{"compound": "TiMnRuAl", "space_group": "F-43m", "system": "Zn substituting for Mn, 1 in 8", "method": "DFT-HSE06", "electronic density of states near the Fermi level (within about 0.4 eV) [states/eV per atom]": 0.338, "spin polarization near the Fermi level [%]": 42.30, "net spin magnetization integrated over the cell [μ_B]": 26.91, "max. atomic spin moment ms [μ_B]": 4.136}
{"compound": "Ti₆TaSiC₄", "space_group": "P-6m2, hexagonal", "method": "DFT (LDA)", "electronic density of states near the Fermi level (within about 0.4 eV) [states/eV per atom]": 0.467}